Calculated properties

Q: What does a mean-field microkinetic model on rev-vdW-DF2 (worse than guessing on published processes) give for thermal ALD of Ru on Ru(0001) from Ru(hfac)2(CO)2, then HCOOH (doses: 10 Pa for 2 s then 100 Pa for 10 s, with 5 s purges, hfac: hexafluoroacetylacetonate) (remark: this model missed its lab check; the model has no sink for the precursor's carbon, so any that stays limits growth; no sign that the precursor is stable; rests on which adsorbates are assumed to crowd each other; the precursor may go on decomposing, so the real window may end far lower; the film may be impure)?
A: The T_max of the ALD window (temperature scan from 50 to 400 °C) is 400 °C.

Task: estimate the result of a mean-field microkinetic model on rev-vdW-DF2 (worse than guessing on published processes) for thermal ALD of Ni on Ni(111) from Ni(EtCp)2, then O2, then H2 (doses: 10 Pa for 2 s then 100 Pa for 10 s then 100 Pa for 10 s, with 5 s purges) (remark: this model missed its lab check; may miss an oxide, with no Hubbard U; the model has no sink for the precursor's carbon, so any that stays limits growth; no sign that the precursor is stable; the precursor may go on decomposing, so the real window may end far lower; the film may be impure; the window has gaps).
Answer: T_max of the ALD window (temperature scan from 50 to 400 °C) 400 °C